We ran rSCAN on Pt₂Nb (Fd3̄m) and found that its density of states N(E) averaged over approximately EF ± 0.2 eV is 1.170 states/eV per atom.

We ran vdW-DF2 on Ir2Ni (P-3m1) (-0.75% biaxial strain in the (11-20) plane) and found that its density of states N(E) averaged over approximately EF ± 0.2 eV is 1.258 states/eV per atom and its mean Fermi speed is 4.103 10⁵ m/s.

When SnHg₃Se₂Te₂ (P4mm) is calculated with DFT (LDA), the density of states N(E) averaged over approximately EF ± 0.2 eV is 0.413 states/eV per atom.

When Ge₂SiC (R3m) is calculated with AM05, the density of states N(E) averaged over approximately EF ± 0.2 eV is 0.165 states/eV per atom.

When Ti3Al (Pm-3n) is calculated with SG4 (remark: doubtful), the density of states N(E) averaged over approximately EF ± 0.2 eV is 1.328 states/eV per atom.

We ran vdW-DF-cx on CuSrTe₂ (Cmcm) and found that its density of states N(E) averaged over approximately EF ± 0.2 eV is 0.153 states/eV per atom.

We ran r2SCAN+rVV10 on GaRuMnNb (F4̄3m) (biaxial ε∥ = -4.5%, (001) plane) and found that its density of states N(E) averaged over approximately EF ± 0.2 eV is 0.782 states/eV per atom, its mean Fermi speed is 2.456 10⁵ m/s, its degree of spin polarisation around EF is -49.84 %, its maximum local spin moment is 3.131 μB, its strain energy Es is -11.12 meV atom⁻¹ and its ⟨σ∥⟩ (tension positive) is 1.723 GPa.

We ran mBEEF on Ru₃Ti (Imm2) (lattice parameters set to CrRu₃ values) and found that its density of states N(E) averaged over approximately EF ± 0.2 eV is 0.855 states/eV per atom and its mean Fermi speed is 4.115 10⁵ m/s.

We ran mBEEF on CuNi₂Co₇ (P3m1) and found that its density of states N(E) averaged over approximately EF ± 0.2 eV is 0.655 states/eV per atom, its degree of spin polarisation around EF is -59.98 % and its maximum local spin moment is 1.836 μB.

We ran MS-PBEl on InAl3N3P (Cm) and found that its density of states N(E) averaged over approximately EF ± 0.2 eV is 0.069 states/eV per atom.

We ran PBEsol+SOC on Ru₂GdGeSi (I4mm) and found that its density of states N(E) averaged over approximately EF ± 0.2 eV is 0.562 states/eV per atom, its maximum local spin moment is 6.763 μB and its maximum absolute local orbital moment is 0.033 μB.

We ran DFT-r2SCAN on BaMgAg2Al (I-4m2) (+1% uniaxial strain along [110]) and found that its density of states N(E) averaged over approximately EF ± 0.2 eV is 0.535 states/eV per atom, its strain energy Es is 0.194 meV atom⁻¹ and its tension-positive uniaxial stress is 0.271 GPa.